Relaxed structures from a DFT study of the gas-phase reaction Mo(MeCp)(CO)(NO) + Si(OH)3(Si(OH)3) → Mo(Si(OH)3)2(MeCp)(CO)(NO); second reactant: a molecular model of an oxygen vacancy, surface modeled: silica

They can include metastable forms and fragments. Learned potentials proposed many of the starting structures.

A free molecule (7 C, 13 H, 1 Mo, 1 N, 8 O and 2 Si atoms, singlet), relaxed in ωB97X-D3(BJ):
32
pbc="F F F"
Mo 0.144 0.808 0.114
C -2.377 0.912 -2.228
H -3.468 0.854 -2.368
H -1.914 0.062 -2.75
H -2.025 1.844 -2.693
C -2.048 0.878 -0.762
C -1.834 2.006 0.093
H -1.865 3.05 -0.22
C -1.615 1.528 1.42
H -1.425 2.137 2.304
C -1.665 0.108 1.392
H -1.561 -0.561 2.244
C -1.929 -0.29 0.04
H -2.036 -1.316 -0.31
C 0.854 1.238 -1.705
O 1.235 1.548 -2.738
N 1.504 1.791 0.738
O 2.367 2.434 1.191
O 2.862 -0.862 1.474
H 3.367 -1.314 2.16
Si 1.253 -0.624 1.86
O 0.555 -2.032 2.322
H 0.351 -2.591 1.553
O 1.188 0.229 3.278
H 1.69 1.05 3.284
O 0.288 -2.689 -0.297
H 0.298 -3.458 -0.88
Si 0.943 -1.322 -1.014
O 2.563 -1.472 -1.248
H 3.061 -1.259 -0.442
O 0.312 -1.46 -2.553
H 0.925 -1.227 -3.258

The reactants' complex (7 C, 13 H, 1 Mo, 1 N, 8 O and 2 Si atoms, singlet), relaxed in ωB97X-D3(BJ):
32
pbc="F F F"
Mo 1.221 0.257 -0.378
C -1.006 2.81 -1.265
H -1.805 2.355 -0.664
H -1.161 3.901 -1.281
H -1.091 2.441 -2.297
C 0.343 2.496 -0.687
C 0.629 2.279 0.69
H -0.093 2.346 1.502
C 2.032 2.013 0.812
H 2.565 1.82 1.743
C 2.612 2.05 -0.487
H 3.669 1.949 -0.729
C 1.551 2.347 -1.415
H 1.659 2.467 -2.493
C 2.304 -0.712 -1.706
O 3.051 -1.207 -2.43
N 1.574 -0.956 0.842
O 1.925 -1.703 1.725
O -0.729 -2.131 2.683
H 0.225 -1.96 2.765
Si -1.151 -2.731 1.213
O 0.027 -3.673 0.58
H 0.929 -3.406 0.81
O -2.543 -3.594 1.327
H -2.54 -4.398 1.858
Si -1.856 -0.967 -0.114
O -0.724 -0.386 -1.227
H -0.69 -0.875 -2.056
O -3.095 -1.359 -1.114
H -3.704 -2.028 -0.783
O -2.215 0.322 0.833
H -1.912 0.233 1.745
